DFT results

Co<sub>4</sub>NbTi (space group #216), 1 + 1 superlattice by hybrid DFT (HSE06) (remark: doubtful) → computed energy band gap 0.00 eV